DFT results

Q: What does r²SCAN give for a (100)-oriented surface of Mg$_2$Cd$_2$HgTeSe$_4$ (C2) (9.7 Å film)?
A: The surface energy σ is 0.6 J/m^2.

Q: What does WC give for the (001) surface of keatite (SiO2) (P43212) (9.1 Å film) (remark: doubtful: it includes the strain energy of another functional's geometry)?
A: The surface energy σ is 1.9 J/m^2.
Experiment gives SiO2 (amorphous) a mean surface energy of 0.26 J/m² (296 K, total surface energy, anhydrous, heat of solution).

Task: estimate the GGA-PBEsol result for a (010)-oriented surface of FeNiB$_2$ (Amm2) (7.1 Å film).
Answer: surface energy σ 3.3 J/m^2

Q: What does GGA-PBEsol give for a (010)-oriented surface of α-vanadium pentoxide (5.8 Å film)?
A: The surface energy σ is 0.7 J/m^2.

Task: estimate the GGA-PBE result for a (110)-oriented surface of Mn$_3$Zn$_2$Al (P4/mmm) (5.8 Å film).
Answer: surface energy σ 1.6 J/m^2

Task: estimate the SevenNet-l3i5 (machine-learned potential) result for a (010)-oriented surface of SnGeO$_4$ (P2$_1$2$_1$2) (10.2 Å film).
Answer: surface energy σ 1.1 J/m^2

Task: estimate the GGA-PBE result for a (001)-oriented surface of cubic titanium carbide (8.6 Å film).
Answer: surface energy σ 1.7 J/m^2
Experimentally, TiC (Fm-3m) has a mean surface energy of 1.19 J/m² (face).

Task: estimate the MACE-MPA-0 (machine-learned potential) result for a (010)-oriented surface of Pt$_2$GeSi (Pmc2$_1$) (18.0 Å film).
Answer: surface energy σ 1.5 J/m^2

Task: estimate the rigid-ion Morse (force field) result for a (110)-oriented surface of zircon-type ZrSiO$_4$ (7.0 Å film).
Answer: surface energy σ 2.3 J/m^2

Task: estimate the PET-OMat-S (machine-learned potential) result for a (110)-oriented surface of Tl$_2$WCl$_6$ (Fm-3m) (14.2 Å film).
Answer: surface energy σ 0.0 J/m^2

Q: What does LDA give for a (001)-oriented surface of calcium magnesium silicide (Pnma) (16.5 Å film) (remark: doubtful: it includes the strain energy of another functional's geometry)?
A: The surface energy σ is 1.0 J/m^2.

Q: What does PBE+D3(BJ) give for the (110) surface of rock-salt SrS (Fm-3m) (12.9 Å film) (remark: doubtful: it includes the strain energy of another functional's geometry)?
A: The surface energy σ is 1.1 J/m^2.